CuZnGaSe3 (space group Cm), (010) surface, ending in CuZnGaSe3 over CuZnGaSe3, from the bulk band edges
functional: HSE06
conduction band minimum below the vacuum level: 4.24 eV

Zr4C3O (space group Cmmm)
functional: r2SCAN
ΔE$_f$: -1.53 eV per atom

C15 SrPt$_2$, (100) surface, top layer Sr, then 2 Pt
functional: r2SCAN
electron work function: 2.35 eV

Co2Fe0.5Ta0.5Ga (space group Fm-3m), random alloy
functional: r2SCAN
avg. NN spacing (Co–Fe): 2.49 Å
avg. NN spacing (Co–Ta): 2.53 Å

tetragonal TbMn$_4$Al$_8$ (space group No. 139), (101) surface, top layer half a plane of Al, then Al and Mn$_2$Al$_2$
functional: r2SCAN
electron work function: 4.30 eV

triclinic Li$_8$Ta$_2$O$_9$ (space group No. 2), V$_\text{Li}$, lattice site 2i, frac. coords [0.45, 0.12, 0.26]
functional: r2SCAN with HSE06 band edges
300 K emission peak width (FWHM) for capture of a CBM electron by the 0 charge state: 0.83 eV

monoclinic MgTeO$_4$ (space group No. 13), C$_\text{O}$, on the 4g position, fractional coordinates 0.28, 0.4, 0.07
functional: r2SCAN with HSE06 band edges
PL FWHM (300 K, hole capture, initial charge 0): 0.59 eV

rhombohedral P$_2$TeS$_6$ (space group No. 146), (0001) surface, top layer 3 S, then P, from the bulk band edges
functional: HSE06
conduction band minimum below the vacuum level: 4.43 eV